Computed values

La6As3PSe2 (space group C2)
functional: SevenNet-0 (machine-learned potential)
K$_0$: 66 GPa

Ga3Al3TeSe2S3 (space group P31m), -2% biaxial strain in the (0001) plane
functional: r2SCAN+D3(BJ)
total energy per atom referenced to zero strain: 7.966 meV atom⁻¹
mean in-plane stress σ$_∥$ (positive = tensile): -2.707 GPa

Zr$_4$GeC$_2$As (space group P$\bar{6}$m2, #187)
functional: SG4
remark: doubtful: the average over energy may be far from the value at the Fermi level itself, and can even change the other way
density of states N(E) averaged over approximately E$_F$ ± 0.2 eV: 0.364 states/eV per atom

KNaSbH (space group P3m1, #156)
functional: MACE-MPA-0 (machine-learned potential)
min. optical phonon freq. at Γ (imag. as negative): 54.57 cm^-1